Computed values

GGA-PBEsol gives Zr substituting for Sr in cubic SrTiO3 (Pm-3m) (1 in 8) (remark: doubtful: the moment doesn't fit the electron count, so bands are partly filled on this k-mesh) a net spin moment of the cell of 0.667 μB and a largest spin moment on one atom of 0.281 μB.